First-principles data

DD-RSH-CAM predicts that an interstitial Ar atom in B-Nb2O5 (remark: this charge state isn't settled) has a minimum Ar–O interatomic distance in charge state -2 of 2.41 angstrom.